First-principles data

MnNi7 (Fm-3m); r2SCAN+rVV10; magnetic moment 1.07 Bohr magnetons per atom
BaNi2(AsO4)2 (R-3); r2SCAN+U+rVV10; theoretical electronic band gap 3.74 eV